| compound | case | functional | remark | initial-state O 1s core-level binding energy shift relative to the O average in the defect-free film [eV] | O 1s binding energy shift in the initial-state approximation, relative to the same atom without the defect [eV] |
|---|---|---|---|---|---|
| a-InGaZnO$_4$ (cooling rate 3 K/ps) | O atom (bonded to 2 In and 1 Ga; to 2 In, 1 Ga and 1 Zn without the defect; 3.67 Å from the defect) at interstitial H (charge +1; as a hydroxyl; nearest metals Zn at 2.3 Å, Ga at 2.4 Å, In at 2.5 Å, In at 2.8 Å and Zn at 3.0 Å) | DFT-r2SCAN | not checked against measurements; a learned potential made the glass; includes a lasting rearrangement of the glass; without the cell's charged background, about 0.2 eV higher per unit of positive charge; with the core hole its sign may differ | -0.31 | 0.08 |